compound & space group & system & theory & result \\
\hline
Al2GaAsP2 & I-4m2 & - & DFT-PBEsol & largest normal-mode wavenumber at the simulation cell's Brillouin-zone center 438.1 cm-1 \\
ZnIn2TiO6 & R3 & uniaxial strain ε = -3% along [0001] & DFT-PBEsol & lowest zone-centre optic mode frequency (negative when imaginary) 113.5 cm-1; average electronic part of the relative permittivity 5.535; directionally averaged long-wavelength refractive index 2.353; optical anisotropy Δn (n_e − n_o) -0.160 \\
AgHgBi2As2 & Pm & - & AM05 & electronic density of states near the Fermi level (within about 0.2 eV) 0.363 states/eV per atom \\
CaMgPtGaO6 & R3 & - & r²SCAN+D3(BJ)-ATM & V/N 10.8 Å^3/atom \\